Calculated properties

formula & case & theory & remark & ⁷¹Ga quadrupolar coupling constant C_Q [MHz] & asymmetry parameter η of the electric field gradient tensor \\
\hline
a-InGaZnO4 (low density, 4.75 g/cc) & Ga atom (bonded to 5 O; to 4 O without the defect; 2.44 Å from the defect) at interstitial H (charge -1; as a hydroxyl; nearest metals Ga at 2.4 Å, Zn at 2.6 Å, In at 2.8 Å, Zn at 3.3 Å and Zn at 3.4 Å) & DFT (r2SCAN) & such values missed their lab check; a learned potential made the glass; metals trap two of the electrons, and in HSE06 such forms are almost never as stable as charge +1; includes a lasting rearrangement of the glass & -30.8 & 0.67 \\